According to hybrid DFT (HSE06), the S_Si-V_Si complex in diamond cubic Si in Fd-3m (charge -1, spin 1/2, about Cs symmetry, nucleus: Si with 4 Si at 2.36 to 2.37 Å, 4.06 Å from the atom with the most spin, mean of 2 alike) (remark: sensitive to the k-mesh) has a net spin on the atom (in its Voronoi cell) of 0.018 electrons, a net s spin on the atom (in its PAW sphere) of 0.002 electrons, a net p spin on the atom (in its PAW sphere) of 0.006 electrons and a net d spin on the atom (in its PAW sphere) of 0.001 electrons.